| Formula | System | Method | Remark | Result |
|---|---|---|---|---|
| O dangling bond on a single Si near the SiO2/Si(001) interface (model 3) | 5.3 Å into the amorphous SiO2 from interface 1, total charge 0, reaction: O-H + H′2 → O-H′ + HH′ | HISS | one path at one site in one model; the same calculation in HSE06 missed its lab check | ETS − EIS 3.03 eV |
| initially bare β-Si3N4(10-10), then modified (2 N replaced by 3 O: 6.0 per nm²) | recoil ejection of SiO from the surface, kick along the outward normal to the group SiO as a whole with ligands that it shared with its neighbours, which has 3 Si-O and 1 O-Si bonds to the surface and whose Si lies 2.42 Å below the highest atom, 1.32 nm² cell at 0 K, one trajectory after a recoil of 29.02 eV | r2SCAN molecular dynamics | - | m(SiO) within the atomic spheres at t = 47.76 fs 0.40 μB; m(SiO) within the atomic spheres at t = 63.71 fs 0.46 μB; m(SiO) within the atomic spheres at t = 87.63 fs 0.15 μB; m(SiO) within the atomic spheres at t = 124.79 fs 0.00 μB |
| F-43m ZnSe containing 6.9×10²⁰ cm⁻³ of Li_Zn defects (3.12% of Zn sites) | periodic charge-neutral doping, pristine r2SCAN lattice constants, SOC not included | r²SCAN | not checked against measurements | EF depth below EV (undoped host in the RBA, same hole density p) 0.143 eV; Fermi-level DOS of the undoped crystal in the rigid-band approximation (RBA) at the same hole density p 7.3e+21 per eV per cm³ |
| P-for-Cu substitution in amorphous Cu50Zr50 | mean of the per-site values | PBEsol on r2SCAN geometries | the same calculation in r2SCAN missed its lab check; a learned potential made the glass; only 1 site gave a value; sites were chosen for an easy hop of the host's atom | relative activation energy for vacancy hopping vs Cu (barrier difference less binding) 0.20 eV |
| α-quartz SiO2(10-10) with 7.6 vicinal silanols per nm², after adsorbing 3.1 HCl per nm² | 1.31 nm² cell | RPBE//r2SCAN+rVV10 | - | change in vacuum level on surface modification, aligned to the potential in the slab interior 0.18 eV |
| α-GaN | manganese-for-gallium substitution paired with a tin-for-gallium substitution, charge 0, spin 5/2, about C1 symmetry, nucleus: Ga with 4 N at 1.90 to 1.96 Å, 3.17 Å from the atom with the most spin, mean of 2 alike | DD-PBE0 on HSE06 geometries | the isotropic part lacks core polarization | Fermi contact term for ⁶⁹Ga 9.74 MHz; Ga-69 dipolar hyperfine constant A_dip (A∥ = A_iso + 2A_dip) 0.63 MHz |
| amorphous Al2O3 capped with amorphous ZrO2 | Al atom (bonded to 4 O at 1.75 to 1.77 Å; 2.2 Å from the defect's centre; 3.2 Å into the amorphous Al2O3 from the interface) at an O vacancy (charge +2; 1.1 Å into the amorphous Al2O3 from the interface) in a stack | HSE06 ΔSCF | atoms' shifts narrowly missed their lab check; one small model of the interface; the frozen core made Al's shifts 12% off in test molecules | ΔBE(Al 2p) vs. the interior mean of defect-free amorphous Al2O3 0.89 eV |
| OH-terminated bixbyite Y2O3(111) with a bridging OH density of 3.1 nm⁻² | Cl atom (bonded to 3 Y of the surface) of reacted HfCl4 (split into Cl3Hf (on O and Y) and Cl (on Y)), adsorbed at a surface density of 0.52 × 10¹⁴ per cm² | r2SCAN ΔSCF on r2SCAN+rVV10 geometries | its lab check passed, but had no case like this; other products may be lower | Cl 2p3/2 BE (vs. E_vac of the adsorbate-free surface, one-point calibration to experiment) 202.03 eV |